First-principles data

We ran MS-PBEl on InGa3NAs3 in Pm and found that its calculated band gap is 0.00 eV.
We ran r2SCAN+SOC on Hf2W2CN2 in Imm2 and found that its calculated band gap is 0.00 eV.
We ran HSE06 on SnZnCu$_2$S$_4$ in I-42m and found that its calculated band gap is 1.16 eV.
We ran RS-DDH on Mg$_2$SSe in R-3m (under biaxial strain of -0.5% in the (0001) plane) and found that its calculated band gap is 3.08 eV.
We ran HISS on TlSbF$_4$ in C2 (under biaxial strain of +2% in the (001) plane) and found that its calculated band gap is 5.85 eV.
We ran PBEsol on Ti$_6$O in P-31m (under biaxial strain of -2% in the (11-20) plane) and found that its calculated band gap is 0.00 eV.
We ran BLYP on AuRbH$_3$ in I4/mmm and found that its calculated band gap is 2.87 eV.
When Hf$_3$C$_2$N in P-3m1 (+1.8% shear, axes [0001] and [1-100]) is calculated with r²SCAN, the calculated band gap is 0.00 eV.
When TaN in P6$_3$/mmc is calculated with SG4, the calculated band gap is 0.00 eV. Measurements on TaN (ε, hexagonal B35) find a band gap of 0 eV (a metal, no gap).
When Hg$_3$BeS$_4$ in P-43m is calculated with HSE06, the calculated band gap is 1.35 eV.
We ran optB88-vdW on LaRa$_2$AsO$_6$ in Fm-3m and found that its calculated band gap is 3.27 eV.
When Zn$_2$BeSe$_3$ in Imm2 (in the BeZn$_2$S$_3$ lattice) is calculated with r2SCAN+D3(BJ)-ATM, the calculated band gap is 2.71 eV.
We ran PBEsol on NbZr$_2$HfN$_4$ in P3m1 and found that its calculated band gap is 0.00 eV.
When Zn$_2$K$_3$RbSe$_4$ in Cm is calculated with r2SCAN0+SOC, the calculated band gap is 4.03 eV.
When Ga$_4$Ge$_4$TeS$_3$ in Pm is calculated with HSE06, the calculated band gap is 0.73 eV.
When Ir$_2$MoTi$_3$ in Cmmm (under biaxial strain of -0.5% in the (001) plane) is calculated with HISS, the calculated band gap is 0.00 eV.